rhombohedral HgAlAsSe (space group R3m, rhombohedral) / PBEsol / polycrystalline shear modulus in the Voigt-Reuss-Hill approximation 25.28 GPa / Hill Young's modulus E_H 66.61 GPa / C11 94.72 GPa / C12 39.71 GPa / C13 40.61 GPa
orthorhombic K₂Na₂MgZn₃P₄ (space group Fmm2, orthorhombic) / PBEsol+U / mean atomic volume 20.9 Å³/atom
tetragonal Na₂LiAsSe₄ (space group I-4, tetragonal) / MS2 (remark: doubtful: it includes the strain energy of another functional's geometry) / E_f -0.77 eV/atom
rhombohedral MgHgO₂ (space group R-3m, rhombohedral) / PBEsol / lowest zone-centre optic mode frequency (negative when imaginary) 128.5 1/cm / ε_∞ (isotropic average) 5.399 / long-wavelength refractive index n_∞ averaged over polarisation directions 2.324 / linear birefringence (e-ray index minus o-ray index) 0.318
rhombohedral Cu₃VSe₃Te (space group R3m, rhombohedral) / PET-OMAD-S+D3(BJ) (machine-learned potential) (remark: without LO-TO splitting) / top zone-centre optical mode 337 1/cm
monoclinic Cd₂ZnSeSTe (space group C2, monoclinic) / HSE06 / mean atomic volume 27.7 Å³/atom
Ca3ZnO (space group Pm-3m) / rMS-RPBEl / calculated bandgap 0.00 eV
monoclinic Ca₄PCl₅ (space group C2/m, monoclinic) / r2SCAN / lowest zone-centre optic mode frequency (negative when imaginary) 59.72 1/cm / ε_∞ (isotropic average) 3.309 / long-wavelength refractive index n_∞ averaged over polarisation directions 1.819
rhombohedral CrCu₃TeSe₃ (space group R3m, rhombohedral) / MACE-MPA-0 (machine-learned potential) / S-wave velocity of the polycrystalline material 1.685 km s⁻¹ / θ_D from elastic constants 192.9 K
rhombohedral InGa₄P₃As₂ (space group R3m, rhombohedral), under uniaxial strain of +1.5% in the [11-20] direction, other dimensions fixed / HSE06 / mean nearest-neighbour (NN) spacing 2.406 Å / shortest In nearest-neighbour distance 2.501 Å / d_max from In to its first coordination shell 2.640 Å
TaFePtPd (space group I-4m2) / LDA / density of states within about 0.2 eV of the Fermi energy 1.125 states/eV per atom / average v_F 2.523 10⁵ m/s / spin polarization around the Fermi energy -59.87 % / max. atomic spin moment m_s 1.640 Bohr magnetons
LaYGa2Si2 (space group P-3m1) / MS2 / density of states within about 0.2 eV of the Fermi energy 0.202 states/eV per atom
cubic niobium monoxide (space group Pm-3m, cubic), at a pressure of 7.5 GPa / r2SCAN / electron-phonon coupling strength λ 0.497 / electronic mean free path ℓ at 300 K 8.931 nm
rhombohedral Ag₃TaSSe₃ (space group R3m, rhombohedral) / LDA / ε(0) 6.2
HgZnSi2Bi4 (space group I-4) / SevenNet-l3i5 (machine-learned potential) / compression modulus 37 GPa
cubic PtAg₃ (space group Pm-3m, cubic), +2% equibiaxial strain in (111) / HSE12s / mean atomic volume 17.3 Å³/atom
orthorhombic Lu₄S₃O₄ (space group Amm2, orthorhombic), at the lattice parameters of Y₄S₃O₄ / PBEsol / ε(0) 27.0
tetragonal TaNbWMo (space group I4/mmm, tetragonal), -1% equibiaxial strain in (001) / r2SCAN (remark: without LO-TO splitting) / top zone-centre optical mode 253 1/cm
rhombohedral CaLa₂Ru (space group R-3m, rhombohedral) / MS-PBEl / E_f -0.11 eV/atom
trigonal InAl₃P₃Sb (space group P3m1, trigonal) / LDA / calculated direct band gap 0.390 eV
hexagonal YZrCu₂In₂ (space group P-6m2, hexagonal) / r2SCAN (remark: without LO-TO splitting) / top zone-centre optical mode 201 1/cm
LaCuGe (space group P-6m2) / HSE06 / calculated bandgap 0.00 eV
Ca2ZnNi2 (space group Immm), +1.6% biaxial strain in the (100) plane / OFR2 / calculated bandgap 0.00 eV
CaFeOS (space group P21) / HSE06 / highest Γ-point phonon frequency of the simulation cell 584.6 1/cm